DFT results

BiCu3Pd4 (space group No. 123) was studied in DFT (r2SCAN), where its intraband plasma frequency equals 4.42 eV, its Fermi-surface rms average of v_F equals 5.74 ×10⁵ m/s, its bulk resistivity × electron mean free path equals 16.2 ×10⁻¹⁶ Ω m², its minimum unscreened plasma frequency equals 4.08 eV, its Drude plasma energy (maximum over directions) equals 5.03 eV and its resistivity scaling figure of merit ρλ for the best axis equals 13.6 ×10⁻¹⁶ Ω m².
AsSi2Ti5 (space group No. 140) was studied in DFT (r2SCAN), where its intraband plasma frequency equals 2.55 eV, its Fermi-surface rms average of v_F equals 2.07 ×10⁵ m/s, its bulk resistivity × electron mean free path equals 16.7 ×10⁻¹⁶ Ω m², its minimum unscreened plasma frequency equals 2.50 eV, its Drude plasma energy (maximum over directions) equals 2.58 eV and its resistivity scaling figure of merit ρλ for the best axis equals 16.3 ×10⁻¹⁶ Ω m².
CaLaBi (space group I4/mmm) was studied in r2SCAN+rVV10, where its intraband plasma frequency equals 2.23 eV, its Fermi-surface rms average of v_F equals 3.73 ×10⁵ m/s, its bulk resistivity × electron mean free path equals 37.4 ×10⁻¹⁶ Ω m², its minimum unscreened plasma frequency equals 0.96 eV, its Drude plasma energy (maximum over directions) equals 2.65 eV and its resistivity scaling figure of merit ρλ for the best axis equals 26.4 ×10⁻¹⁶ Ω m².
Within r2SCAN+rVV10, CsSe2Yb (space group No. 194) is found to have an intraband plasma frequency of 1.17 eV, a Fermi-surface rms average of v_F of 1.33 ×10⁵ m/s, a bulk resistivity × electron mean free path of 71.4 ×10⁻¹⁶ Ω m², a minimum unscreened plasma frequency of 0.14 eV, a Drude plasma energy (maximum over directions) of 1.43 eV and a resistivity scaling figure of merit ρλ for the best axis of 48.1 ×10⁻¹⁶ Ω m².
CaCo3Ga2 (space group No. 191) was studied in DFT (r2SCAN), where its intraband plasma frequency equals 3.54 eV, its Fermi-surface rms average of v_F equals 4.04 ×10⁵ m/s, its bulk resistivity × electron mean free path equals 17.0 ×10⁻¹⁶ Ω m², its minimum unscreened plasma frequency equals 3.03 eV, its Drude plasma energy (maximum over directions) equals 4.38 eV and its resistivity scaling figure of merit ρλ for the best axis equals 12.3 ×10⁻¹⁶ Ω m².
Within DFT (r2SCAN), LiPb2Y (space group No. 123) is found to have an intraband plasma frequency of 5.27 eV, a Fermi-surface rms average of v_F of 8.34 ×10⁵ m/s, a bulk resistivity × electron mean free path of 15.9 ×10⁻¹⁶ Ω m², a minimum unscreened plasma frequency of 4.57 eV, a Drude plasma energy (maximum over directions) of 5.58 eV and a resistivity scaling figure of merit ρλ for the best axis of 15.1 ×10⁻¹⁶ Ω m².
Within DFT (r2SCAN), Sr8PdGa2 (space group C2/m) is found to have an intraband plasma frequency of 1.61 eV, a Fermi-surface rms average of v_F of 2.27 ×10⁵ m/s, a bulk resistivity × electron mean free path of 47.1 ×10⁻¹⁶ Ω m², a minimum unscreened plasma frequency of 1.48 eV, a Drude plasma energy (maximum over directions) of 1.72 eV and a resistivity scaling figure of merit ρλ for the best axis of 42.5 ×10⁻¹⁶ Ω m².
Within DFT (r2SCAN), ordered Zr0.5Ti1.5Ge (space group No. 107) is found to have an intraband plasma frequency of 2.87 eV, a Fermi-surface rms average of v_F of 3.20 ×10⁵ m/s, a bulk resistivity × electron mean free path of 20.8 ×10⁻¹⁶ Ω m², a minimum unscreened plasma frequency of 1.75 eV, a Drude plasma energy (maximum over directions) of 3.29 eV and a resistivity scaling figure of merit ρλ for the best axis of 16.4 ×10⁻¹⁶ Ω m².
Within DFT (r2SCAN), Co4Ga5Mg (space group No. 123) is found to have an intraband plasma frequency of 4.01 eV, a Fermi-surface rms average of v_F of 4.56 ×10⁵ m/s, a bulk resistivity × electron mean free path of 15.2 ×10⁻¹⁶ Ω m², a minimum unscreened plasma frequency of 1.82 eV, a Drude plasma energy (maximum over directions) of 4.74 eV and a resistivity scaling figure of merit ρλ for the best axis of 10.8 ×10⁻¹⁶ Ω m².
Within DFT (r2SCAN), AgB2Rh5Y2 (space group No. 127) is found to have an intraband plasma frequency of 4.10 eV, a Fermi-surface rms average of v_F of 4.74 ×10⁵ m/s, a bulk resistivity × electron mean free path of 14.4 ×10⁻¹⁶ Ω m², a minimum unscreened plasma frequency of 2.85 eV, a Drude plasma energy (maximum over directions) of 5.84 eV and a resistivity scaling figure of merit ρλ for the best axis of 7.01 ×10⁻¹⁶ Ω m².
Ag5Al (space group No. 8) was studied in DFT (r2SCAN), where its intraband plasma frequency equals 6.70 eV, its Fermi-surface rms average of v_F equals 10.6 ×10⁵ m/s, its bulk resistivity × electron mean free path equals 12.4 ×10⁻¹⁶ Ω m², its minimum unscreened plasma frequency equals 6.42 eV, its Drude plasma energy (maximum over directions) equals 7.09 eV and its resistivity scaling figure of merit ρλ for the best axis equals 11.8 ×10⁻¹⁶ Ω m².
GeS4Y6 (space group No. 63) was studied in DFT (r2SCAN), where its intraband plasma frequency equals 2.22 eV, its Fermi-surface rms average of v_F equals 3.26 ×10⁵ m/s, its bulk resistivity × electron mean free path equals 36.5 ×10⁻¹⁶ Ω m², its minimum unscreened plasma frequency equals 1.73 eV, its Drude plasma energy (maximum over directions) equals 2.53 eV and its resistivity scaling figure of merit ρλ for the best axis equals 29.6 ×10⁻¹⁶ Ω m².
Within DFT (r2SCAN), Al4Ge2PtY (space group No. 166) is found to have an intraband plasma frequency of 3.70 eV, a Fermi-surface rms average of v_F of 7.38 ×10⁵ m/s, a bulk resistivity × electron mean free path of 28.9 ×10⁻¹⁶ Ω m², a minimum unscreened plasma frequency of 2.59 eV, a Drude plasma energy (maximum over directions) of 4.15 eV and a resistivity scaling figure of merit ρλ for the best axis of 22.3 ×10⁻¹⁶ Ω m².
RhWZn (space group No. 129) was studied in DFT (r2SCAN), where its intraband plasma frequency equals 5.21 eV, its Fermi-surface rms average of v_F equals 7.11 ×10⁵ m/s, its bulk resistivity × electron mean free path equals 13.1 ×10⁻¹⁶ Ω m², its minimum unscreened plasma frequency equals 4.27 eV, its Drude plasma energy (maximum over directions) equals 5.63 eV and its resistivity scaling figure of merit ρλ for the best axis equals 11.0 ×10⁻¹⁶ Ω m².
NbNi2Ir (space group P4/mmm) was studied in DFT (r2SCAN), where its intraband plasma frequency equals 3.00 eV, its Fermi-surface rms average of v_F equals 3.76 ×10⁵ m/s, its bulk resistivity × electron mean free path equals 25.5 ×10⁻¹⁶ Ω m², its minimum unscreened plasma frequency equals 3.00 eV, its Drude plasma energy (maximum over directions) equals 3.01 eV and its resistivity scaling figure of merit ρλ for the best axis equals 24.3 ×10⁻¹⁶ Ω m².
La3Ni2IrZn3 (space group P-62m) was studied in DFT (r2SCAN), where its intraband plasma frequency equals 3.35 eV, its Fermi-surface rms average of v_F equals 3.83 ×10⁵ m/s, its bulk resistivity × electron mean free path equals 18.0 ×10⁻¹⁶ Ω m², its minimum unscreened plasma frequency equals 3.13 eV, its Drude plasma energy (maximum over directions) equals 3.74 eV and its resistivity scaling figure of merit ρλ for the best axis equals 14.2 ×10⁻¹⁶ Ω m².